formula & symmetry & method & directionally averaged hole effective mass (harmonic mean) [mₑ] \\
\hline
Zr2Pd2InSb & I-42d & hybrid DFT (HSE06) & 0.549 \\
US2Cl2 & R-3m & HISS+SOC & 2.124 \\